Computed values

monoclinic hafnium dioxide (P2<sub>1</sub>/c, no. 14), carbon-for-oxygen substitution neighboring an oxygen monovacancy, on the O site with 3 Hf neighbours at a mean 2.08 Å and the O site with 3 Hf neighbours at a mean 2.08 Å, net spin 1 μB at charge +3 and 0 μB at charge +2, in a metastable form at charge +2 by DFT (r2SCAN) (remark: it has rearranged away from the named sites; one charge is never the lowest (negative U); the host also self-traps holes; such barriers missed their lab check, and real ones can be far lower) -> classical capture barrier from the configuration-coordinate curves (hole capture at charge +2) 0.16 eV, Marcus capture barrier (hole capture at charge +2) 0.22 eV
amorphous Ga-Zn oxide (Ga:Zn = 1:2), O atom (bonded to 1 Ga and 3 Zn; 2.79 Å from the defect) at interstitial H (charge -1; as a hydroxyl; nearest metals Zn at 2.3 Å, Zn at 2.4 Å, Zn at 2.4 Å, Zn at 2.7 Å and Ga at 2.9 Å) by LAK on r²SCAN geometries (remark: such values missed their lab check; a learned potential made the glass; it may ionize in a larger cell; metals trap two of the electrons, and in HSE06 such forms are almost never as stable as charge +1; includes a lasting rearrangement of the glass) -> quadrupole coupling C_Q of ¹⁷O -1.24 MHz
α-cristobalite SiO2(101) with 4.9 single silanols per nm², C atom (in C4H12NO3Si; bonded to 3 H and C; one of 2 alike) of the adsorbed product of the step O-SiH2(NEt2)* + O3 → O-SiH(NEt2)(OOOH)* (earlier: SiH2(NEt2)2 binds at O-H and loses NEt2 as HNEt2), coverage 0.61 per nm² by PBEsol ΔSCF on r²SCAN+rVV10 geometries (remark: not checked against measurements; the product may have lower forms) -> core-level C 1s binding-energy shift (relative to C bonded to 3 H and C in gaseous SiH2(NEt2)2) -0.02 eV
rutile tin(IV) oxide, iridium-for-tin substitution, in its lowest form at each charge by hybrid DFT (HSE06) (remark: not checked against measurements) -> relaxation volume (charge 0) -4.1 Å³
amorphous In-Ga oxide (In:Ga = 1:1), H atom (neighbours In at 1.80 Å (which has 5 O); nearest O at 2.58 and 2.70 Å; H at 1.87 Å) at two interstitial H from a split H2 (charge 0; as one H on metal and a hydroxyl; the metals nearest to either H are In at 1.8 Å, Ga at 2.3 Å, In at 2.7 Å, In at 2.7 Å and In at 2.8 Å) by HSE06 on r²SCAN geometries (remark: such values missed their lab check, which had only other elements; a learned potential made the glass) -> quadrupole coupling C_Q of ²H 0.044 MHz, field-gradient asymmetry η 0.11
bare (100)-oriented TiC surface, ordered monolayer of the amine C8H19N (R-NH2 → RNH2*, R = octyl), 5.36 molecules per nm², 1 per cell by r²SCAN+rVV10 on rev-vdW-DF2 geometries (remark: not checked against measurements) -> reaction energy per molecule (from the uncoated surface and the gas, negative if favourable) -1.46 eV, work function of the uncoated surface 4.54 eV
near-interface Zn_Al in an a-Al<sub>2</sub>O<sub>3</sub>/a-InGa<sub>3</sub>Zn<sub>2</sub>O<sub>8</sub> stack, 4.8 Å into the amorphous Al2O3 from interface 2, at a site bonded to 5 O, Fermi level at the VBM of amorphous InGa3Zn2O8, against hcp Zn and fcc Al by DFT (r2SCAN) (remark: one site in one model; not checked against measurements) -> formation energy (charge 0) 5.52 eV, formation energy (charge -1) 6.05 eV
Al<sub>7</sub>BN<sub>8</sub> (Cm, no. 8), platinum-for-aluminum substitution, an ordered alloy, on the 4b site with 4 N neighbours at a mean 1.90 Å by DFT (r2SCAN) -> distance from the Pt atom to its nearest neighbour, N (charge -1) 2.08 Å, displacement of the Pt atom from the lattice site (charge -1) 0.68 Å, distance from the Pt atom to its nearest neighbour, N (charge -2) 2.09 Å, displacement of the Pt atom from the lattice site (charge -2) 0.59 Å, distance from the Pt atom to its nearest neighbour, N (charge -3) 2.09 Å, displacement of the Pt atom from the lattice site (charge -3) 0.67 Å
bare CoSi2(111), ending in a Si-Co-Si trilayer, ordered monolayer of the amine C10H6F17N (R-NH2 → RNH2*, R = 1H,1H,2H,2H-perfluorodecyl), 2.73 molecules per nm², 1 per cell by r²SCAN+rVV10 on rev-vdW-DF2 geometries (remark: not checked against measurements) -> reaction energy per molecule (from the uncoated surface and the gas, negative if favourable) -1.90 eV, work function of the uncoated surface 5.34 eV
extra Tl atom in fluorosilicate glass (SiOF) with 7% F, charge +1, Fermi level at mid-gap, mean over cells' lowest sites by DFT (r2SCAN) (remark: not checked against measurements; the glass is a bond-switching model) -> solution energy (against bulk Tl) -0.22 eV, solution energy (against a free Tl atom) -2.31 eV
wurtzite gallium mononitride, phosphorus-for-nitrogen substitution neighboring a gallium monovacancy, net spin 1 μB at charge -2 and 0 μB at charge -3 by HISS (remark: the same atoms are lower as another defect; this method missed its lab check) -> transition level above valence band (-2/-3) 3.18 eV, transition level below conduction band (-2/-3) 0.88 eV
MgZnO<sub>2</sub> (Pmc2₁) with 12.5% Al substitution for Mg (2.6×10²¹ cm⁻³), ordered alloy, periodic array of neutral dopants, at the undoped r2SCAN lattice by DFT (r2SCAN) (remark: not checked against measurements) -> mean linear lattice strain if the cell were freed 0.054 %, lattice strain along a if the cell were freed -0.217 %, lattice strain along b if the cell were freed -0.107 %, lattice strain along c if the cell were freed 0.487 %, linear lattice strain per dopant density 0.20 Å³, calculated change in the band gap from the dopants' lattice strain alone -0.015 eV
vacuum-separated Hf<sub>0.5</sub>Zr<sub>0.5</sub>O<sub>2</sub> (101) slab containing 6 cation planes and constructed from the tetragonal structure (space group P42/nmc), indexed on a 3.6 × 3.6 × 5.2 Å cell, Hf and Zr in alternate planes, bare, doped with 2 In for Hf and 1 O vacancy per 45 Å² cell, dopants in the second cation layer by one-shot HSE06 on r²SCAN+rVV10 orbitals and geometries (remark: not checked against measurements; the doped film is only metastable; the k-mesh can miss a band edge) -> ionisation energy (face near the dopants) 6.91 eV, ionisation energy (far face) 7.89 eV, electron affinity (face near the dopants) 1.95 eV, electron affinity (far face) 2.93 eV, calculated band gap (counting any surface states) 5.0 eV
RhAl (rhodium aluminide) (Pm-3m, no. 221), vacancy-assisted scandium migration, on Al's site, paired with a vacancy of Al, rich limits set by the pure elements or spontaneous vacancies, ignoring other compounds by optB86b-vdW on r²SCAN geometries (remark: the same calculation in r2SCAN missed its lab check; diffusion in real samples may be far faster) -> activation energy of diffusion with equilibrium vacancies (Rh-rich) 2.14 eV, activation energy of diffusion with equilibrium vacancies (Al-rich) 3.87 eV
ZrSiO4 (I41/amd), N on O's site, net spin 2 μB at charge +3 and 1 μB at charge +2, in a metastable form at charge +2 by hybrid DFT (HSE06) (remark: one charge is never the lowest (negative U); the same atoms are lower as another defect) -> transition level above valence band (+3/+2) 1.69 eV, transition level below conduction band (+3/+2) 4.77 eV
Fe_n cluster (n = 6) on a clean wurtzite ZnO(10-10) slab, unreacted with the surface by rev-vdW-DF2 (remark: the same calculation in r2SCAN+rVV10 missed its lab check; a larger cell may hold a lower, longer shape; rests on an intact structure that is metastable against reacting with the surface; the flat form isn't level) -> energy of the heaped or upright form less the flat-lying form 0.12 eV
polar orthorhombic (Pca21) Hf<sub>0.25</sub>Zr<sub>0.75</sub>O<sub>2</sub> with Sc on 12.5% of the cation sites and compensating vacancies on 3.12% of the O sites, stress-free, one quasi-random Zr21Hf7Sc4O62 cell, uniform polarization reversal through the tetragonal structure by HSE06 on r²SCAN+rVV10 geometries (remark: not checked against measurements; probably an upper bound) -> switching barrier 15.1 meV per formula unit
hydrogen loss from adsorbed cyclo[CCH<sub>2</sub>CH<sub>2</sub>CHCHCH<sub>2</sub>CH<sub>2</sub>CH] forming cyclo[CCH<sub>2</sub>CHCHCHCH<sub>2</sub>CH<sub>2</sub>CH]* and H* on Al/Cu-terminated θ-CuAl<sub>2</sub>(101) by r²SCAN+rVV10//rev-vdW-DF2 (remark: the same calculation in rev-vdW-DF2 missed its lab check) -> activation barrier from the adsorbed reactant 0.86 eV
wurtzite-phase Al<sub>0.67</sub>Sc<sub>0.33</sub>N (0001) layer between two grounded Ti-terminated TiN (111) contacts, 8 cation planes thick, ordered alloy with zigzag chains of the rarer cation, rock-salt TiN strained to fit the film, abrupt single-domain model, polarized from bottom to top, with one added H atom in the layer of cation plane 6 from the bottom, one per 55 Å², neutral cell, planes counted from the interface that the polarization points away from by r²SCAN+rVV10 (remark: not checked against measurements; the electrode is strained by up to 5.6%) -> density of states at the Fermi level in cation plane 7 0.0044 per eV per cation, density of states at the Fermi level in cation plane 8 0.015 per eV per cation
gas-phase abstraction Nb((CH3)3CN)(N(CH3)2)3 + CH3 → Nb((CH3)3CN)(CH3NCH2)(N(CH3)2)2 + CH4 by transition-state theory with Eckart tunneling on PW6B95-D3(BJ)//ωB97X-D3(BJ) (remark: not checked against measurements) -> log10 of the rate constant in cm³ molecule⁻¹ s⁻¹ (100 °C, high-pressure limit) -15.4, log10 of the rate constant in cm³ molecule⁻¹ s⁻¹ (200 °C, high-pressure limit) -14.9, log10 of the rate constant in cm³ molecule⁻¹ s⁻¹ (300 °C, high-pressure limit) -14.6, log10 of the rate constant in cm³ molecule⁻¹ s⁻¹ (400 °C, high-pressure limit) -14.3
Ni at the Σ3 (112)[1-10] symmetric tilt grain boundary in fcc Rh, substituting for Rh, 5.65 solute atoms per nm² by PBEsol + Landauer transport (remark: the same calculation in r2SCAN missed its lab check on pure metals' clean boundaries; the functionals differ widely on the added resistance; what a magnetic solute adds depends strongly on the functional; the functionals differ on the solute's moment; may not be converged; its magnetic state is unsure) -> specific resistance added to the clean boundary's -0.015 fΩ m², specific resistance 0.371 fΩ m², mean electron reflection probability 46.0 %, Landauer conductance per area 1.241 ×10¹⁵ S/m²
interstitial oxygen close to the interface between HfO<sub>2</sub> and GaN(0001), 3.3 Å into the GaN from interface 1, the Ga face, (0001), of GaN against HfO2, bonded to 4 Ga at charge +2, bonded to 2 Ga + 1 N at charge 0, Fermi level at the VBM of GaN, against O2 molecules by hybrid DFT (HSE06) (remark: one site in one model; includes a wider rearrangement of the stack; the defect moves or rebonds away from this site; not checked against measurements) -> formation energy (charge +2) -1.11 eV, formation energy (charge +1) 0.30 eV
antiparallel-stacked HfS<sub>2</sub> bilayer (interlayer sliding, AbC AcB → AbC BaC), at +4% biaxial strain, sites lettered from the bottom, anions in capitals by rev-vdW-DF2 (remark: not checked against measurements) -> peak interlayer shear stress 245 MPa
adatom–rest-atom Si(111)(2×2) dosed from the pristine state to 2.0 adsorbed HBr per nm², 1.53 nm² cell by r²SCAN+rVV10 (remark: a rebuilt layer, which a real surface needn't reach) -> number of broken back bonds in the cell 6